First-principles data

At the PBEsol + Boltzmann transport with a constant mean free path level, tetragonal Sn5Li2 (space group P4/mbm) (cell and coordinates from the r²SCAN meta-GGA) (remark: the same calculation in r2SCAN missed its lab check) shows an apparent Hall density at T = 295 K based on the magnitude of the average RH of 34.0 ×10²² cm⁻³ and a μH/λ at 295 K (mean free path λ in nm) of 0.189 cm²/(V s).